Simulation summary

Al3 Ni2 (P-3m1), fluorine interstitial by RPBE (remark: not checked against measurements) → formation energy relative to the most stable F site in the extreme Ni-rich limit, where a native defect has zero formation energy 0.57 eV, formation energy relative to the most stable F site in the extreme Al-rich limit, where a native defect has zero formation energy 1.46 eV, defect formation energy relative to the lowest-energy F site, with chemical potentials halfway between their extremes 1.02 eV
Si2 Zr1 (Cmcm), fluorine on the zirconium site by r²SCAN (remark: not checked against measurements; a host atom left its site as it relaxed) → formation energy relative to the most stable F site in the extreme Zr-rich limit, where a native defect has zero formation energy 3.70 eV, formation energy relative to the most stable F site in the extreme Si-rich limit, where a native defect has zero formation energy 0.00 eV, defect formation energy relative to the lowest-energy F site, with chemical potentials halfway between their extremes 1.35 eV
Al3 Nb1 (I4/mmm), off-center substitutional F at the Al site, Al 2b site, D0_22 structure by GGA-PBEsol (remark: not checked against measurements) → formation energy relative to the most stable F site in the extreme Al-rich limit, where a native defect has zero formation energy 3.51 eV, formation energy relative to the most stable F site in the extreme Nb-rich limit, where a native defect has zero formation energy 0.01 eV, defect formation energy relative to the lowest-energy F site, with chemical potentials halfway between their extremes 1.46 eV
Al1 Ni1 (Pm-3m), off-center substitutional F at the Al site by GGA-PBEsol (remark: not checked against measurements) → formation energy relative to the most stable F site in the extreme Ni-rich limit, where a native defect has zero formation energy 0.89 eV, formation energy relative to the most stable F site in the extreme Al-rich limit, where a native defect has zero formation energy 2.88 eV, defect formation energy relative to the lowest-energy F site, with chemical potentials halfway between their extremes 1.88 eV
Al3 Zr1 (I4/mmm), off-center substitutional F at the Al site, Al on 4d in the ideal crystal, tetragonal D0_23 polymorph by r²SCAN (remark: not checked against measurements) → formation energy relative to the most stable F site in the extreme Al-rich limit, where a native defect has zero formation energy 2.81 eV, formation energy relative to the most stable F site in the extreme Zr-rich limit, where a native defect has zero formation energy 0.57 eV, defect formation energy relative to the lowest-energy F site, with chemical potentials halfway between their extremes 1.03 eV
Au (Fm-3m), substitutional fluorine atom by RPBE (remark: not checked against measurements) → formation energy relative to the most stable F site 0.00 eV
TiSi (Pnma), interstitial F by GGA-PBEsol (remark: not checked against measurements) → formation energy relative to the most stable F site in the extreme Ti-rich limit, where a native defect has zero formation energy 2.69 eV, formation energy relative to the most stable F site in the extreme Si-rich limit, where a native defect has zero formation energy 0.64 eV, defect formation energy relative to the lowest-energy F site, with chemical potentials halfway between their extremes 1.02 eV